PBEsol predicts that a Lu dopant on an Y site (Lu_Y) in scheelite-type VYO4 [I41/a] (1 in every 8 substituted) has a lattice constant a of 4.999 Å, a lattice constant c of 11.11 Å, a mean distance from the doped site to its 8 nearest neighbours of 2.320 Å and a change in volume per atom of -0.464 %.
r2SCAN predicts that a Hg dopant on a Zn site (Hg_Zn) in ZnAu2Pt [P4mm] (1 in every 8 substituted) has a lattice constant a of 2.899 Å, a lattice constant c of 7.689 Å, a mean distance from the doped site to its 12 nearest neighbours of 2.830 Å and a change in volume per atom of 1.622 %.
r2SCAN gives RhZrMg [P4/nmm] a lattice constant a of 3.265 Å and a lattice constant c of 10.24 Å.
r2SCAN gives CuSbS2 [P-1] a lattice constant a of 4.748 Å, a lattice constant b of 6.346 Å and a lattice constant c of 12.62 Å.